CrTiTaO₆ (Cm)
functional: DFT-r2SCAN
ΔEf: -2.99 eV atom⁻¹

Ca(OH)₂·5H₂O (P1)
functional: DFT-r2SCAN
ΔEf: -1.26 eV atom⁻¹

KBi₂ (P6₃/mmc)
functional: DFT-PBE
ΔEf: -0.28 eV atom⁻¹

KMgP (P4/nmm)
functional: DFT-PBE
ΔEf: -0.67 eV atom⁻¹

Cu3Mo2Cl9 (Cm)
functional: r2SCAN+rVV10
ΔEf: -0.95 eV atom⁻¹

CrSO4 (C2/c)
functional: DFT-PBE
ΔEf: -1.35 eV atom⁻¹

VMnB₄ (P6/mmm)
functional: DFT-r2SCAN
ΔEf: -0.55 eV atom⁻¹

Ba₂CoMnO₄ (P1̄)
functional: r2SCAN+U
ΔEf: -2.25 eV atom⁻¹

SrCa2N2 (C2/c)
functional: DFT-r2SCAN
ΔEf: -0.84 eV atom⁻¹

Th₄Ni₃Ir (Pmc2₁)
functional: DFT-r2SCAN
ΔEf: -0.56 eV atom⁻¹

zircon-type yttrium chromate(V)
functional: PBE+U
ΔEf: -2.78 eV atom⁻¹

sodium tetrafluoroaluminate (P2/c)
functional: DFT-r2SCAN
ΔEf: -3.58 eV atom⁻¹